Compound & Space group & Functional & Remark & Result \\
\hline
Ge2TeS & P21/c & HSE06 hybrid DFT & - & calculated electronic band gap 1.13 eV \\
Cu3InGa7AlAs6S6 & Pmm2, No. 25 & r2SCAN meta-GGA & - & enthalpy of formation -0.59 eV/atom \\
(100) NaCa2Ir2O7 surface & Cmc21, No. 36 & r2SCAN meta-GGA & on (100), O next to Ca, H to O & final-state energy for H2O dissociation onto adjacent sites (r2SCAN) -0.95 eV \\
NiHf2S4 & P-3m1, No. 164 & r2SCAN meta-GGA & - & K_0 78 GPa \\
(11-20) ScAg3Hg2 surface & P-62m, No. 189 & r2SCAN meta-GGA & - & surface energy γ 0.99 J/m² \\
GaAsO4 & C2221, No. 20 & HSE06 hybrid DFT & - & calculated min. direct gap 5.44 eV; calculated band gap in the presence of spin-orbit coupling 5.44 eV \\
TlBa2SbO6 & C2/m, No. 12 & r2SCAN meta-GGA & - & volume per atom 14.9 Å³/atom \\
La23RuO24(O2)12 & Pm & r2SCAN meta-GGA & - & volume per atom 15.4 Å³/atom \\
BeHfN2 & Cm, No. 8 & r2SCAN meta-GGA & - & enthalpy of formation -1.46 eV/atom \\
KGaSi2Te6 & I4/mcm, No. 140 & DFT (PBEsol) & - & magnetic moment per atom 0.00 Bohr magnetons per atom \\
(11-2) double perovskite Ca2InTaO6 surface & - & r2SCAN meta-GGA & - & surface energy γ 1.39 J/m² \\
(10-10) ScGaO3 surface & P63/mmc, No. 194 & r2SCAN meta-GGA & - & ionisation energy 6.16 eV \\